DFT results

According to DFT (r2SCAN), the Be_Si-Ga_Si associate in 4H-SiC (4H polytype, charge -1, on the Si site with 4 C at 1.89 to 1.90 Å) (remark: such values missed their lab check; the ground state's spin is unsure) has an initial-state ΔBE(C 1s) vs. defect-free crystal (single atom at r = 1.3 Å from defect center) of -0.32 eV, a carbon 1s initial-state chemical shift in binding energy, referenced to the perfect lattice and averaged over the 2 atoms in the lower-valued of 2 distinct sets lying 2.4 Å from the centre of the defect of -1.13 eV, a mean C 1s BE shift vs. defect-free bulk in the initial-state approximation (2 atoms 2.4 Å from the defect centre, higher-valued of 2 groups at this distance) of -0.76 eV, a Si 2p ΔBE (initial state, defective minus perfect crystal, 2-atom average at 2.6 Å from the defect center) of -0.68 eV, an initial-state ΔBE(Si 2p) vs. defect-free crystal (single atom at r = 2.8 Å from defect center) of -0.56 eV and an initial-state ΔBE(Si 2p) vs. defect-free crystal (single atom at r = 3.3 Å from defect center) of -0.51 eV.